Calculations on AlCu₄GaY (I4̄m2, no. 119) with vdW-DF-C09 (remark: doubtful: it includes the strain energy of another functional's geometry) yield an excess enthalpy over a mechanical mixture of I4/mmm YCu₄Al₂ and I4/mmm YCu₄Ga₂ of -6.506 meV atom⁻¹.
With DFT (LDA), we obtain for Al₃Cu₈GaY₂ (P4̄m2, no. 115) (remark: doubtful: it includes the strain energy of another functional's geometry) an excess enthalpy over a mechanical mixture of I4/mmm YCu₄Al₂ and I4/mmm YCu₄Ga₂ of -3.181 meV atom⁻¹.